HSE predicts that AgSnBi (space group R-3m) has a calculated VBM–CBM gap of 0.00 eV.
HSE gives monoclinic FeSeS (space group P2/m) a calculated VBM–CBM gap of 1.45 eV.
HSE predicts that triclinic C18H18N8NiO2 (space group P-1) has a calculated VBM–CBM gap of 4.36 eV.
HSE gives monoclinic Sc4W2Sn3C3 (space group C2/c) a calculated VBM–CBM gap of 0.00 eV.
HSE predicts that rhombohedral Zr3NbSe8 (space group R-3m) has a calculated VBM–CBM gap of 0.00 eV.
GW (G₀W₀@r2SCAN) predicts that orthorhombic SrAl2Se2S2 (space group Cccm) has a calculated VBM–CBM gap of 5.13 eV.
r²SCAN gives MgV4Ir5 (space group P4/mmm) a calculated VBM–CBM gap of 0.00 eV.
HSE predicts that tetragonal Sr2ScHO3 (space group P4/nmm) has a calculated VBM–CBM gap of 4.84 eV.
HSE predicts that YBCO-247 (Ba4Y2Cu7O15) has a calculated VBM–CBM gap of 0.00 eV.
HSE predicts that rhombohedral Ba2CmTaO6 (space group R-3) has a calculated VBM–CBM gap of 4.47 eV.
HSE predicts that orthorhombic KCuPu2Te4 (space group Cmcm) has a calculated VBM–CBM gap of 1.15 eV.
HSE predicts that RbSH (space group P21/m) has a calculated VBM–CBM gap of 4.32 eV.
HSE gives DyHo2YN4 (space group P2/m) (remark: 4f levels left out) a calculated VBM–CBM gap of 0.93 eV.
HSE gives CsYGeBr6 (space group P312) a calculated VBM–CBM gap of 4.44 eV.
HSE gives Cd4BeSe5 (space group I-4) a calculated VBM–CBM gap of 1.97 eV.
HSE gives trigonal Ca2MgH6 (space group P-3m1) a calculated VBM–CBM gap of 2.93 eV.
HSE predicts that C16H10N4 (space group C2) has a calculated VBM–CBM gap of 3.13 eV.
HSE predicts that cubic Ce3SiCl3 (space group Pm-3m) has a calculated VBM–CBM gap of 0.00 eV.
HSE predicts that C32H30Ag2N4O8 (space group P-1) has a calculated VBM–CBM gap of 2.75 eV.
HSE gives junitoite (CaZn2Si2O7·H2O) a calculated VBM–CBM gap of 5.54 eV.
r²SCAN predicts that tetragonal Ti2W (space group I4/mmm) has a calculated VBM–CBM gap of 0.00 eV.
HSE gives tetragonal MnAuAsO (space group P4/nmm) a calculated VBM–CBM gap of 0.00 eV.
HSE gives rhombohedral RhPt2Cu (space group R-3m) a calculated VBM–CBM gap of 0.00 eV.
HSE gives C32H28Cl2CuN4O2 (space group P-1) a calculated VBM–CBM gap of 2.48 eV.